Computed values

At the rev-vdW-DF2//r2SCAN+rVV10 level, the reaction Ni* + Cl* + Htfac(g) → Ni(tfac)* + HCl(g) (tfac = trifluoroacetylacetonate) at a top Ni atom (originally bonded to 5 Cl) on NiCl2(10-14) (1.44 nm² cell) (remark: not checked against measurements) shows a ΔE of ligand uptake of 0.34 eV.
At the r2SCAN + T-matrix and Boltzmann transport level, H_i in AlAs (charge -1, no free-carrier scattering, 1e20 defects/cm³) (remark: this method missed its lab check on dopants that give free carriers; the defect's scattering is probably a little low) shows a κL (300 K, massless defect, IFC perturbation only) of 44.5 W m-1 K-1.
According to HSE06 ΔSCF on r2SCAN geometries, the O atom (of those within 4 Å) whose 1s level changes most at an O vacancy (charge +2) in amorphous InGaZnO4 (remark: not checked against measurements; a learned potential made the glass; without the cell's charged background, about 0.2 eV higher per unit of positive charge; some sites include a lasting rearrangement of the glass) has a mean O 1s binding energy of 64 sites minus that of all O atoms in the defect-free film of 0.40 eV, an O 1s core-level binding energy shift relative to the O average in the defect-free film (minimum over 64 sites) of -0.64 eV, an O 1s chemical shift with respect to the average O 1s binding energy in the defect-free film, highest of 64 sites of 1.31 eV, a ΔEB(O 1s) averaged over the 3 sites with a first coordination shell of 2 Ga and 2 Zn, measured from the mean O value in the film without defects of 0.43 eV, a ΔEB(O 1s) averaged over the 4 sites with a first coordination shell of 2 In and 1 Ga, measured from the mean O value in the film without defects of 0.25 eV and a mean O 1s core-level binding-energy shift over the 9 sites bonded to 2 In, 1 Ga and 1 Zn (relative to the O mean in the defect-free film) of 0.47 eV.
At the rev-vdW-DF2//r2SCAN+rVV10 level, the removal of one surface atom as Cu(g) on initially bare Cu(110), after adsorbing 2.8 F per nm² (0.72 nm² cell) (remark: not checked against measurements; an upper bound) shows a lowest removal energy found among the sites, with any ligands supplied by the surface of 4.02 eV.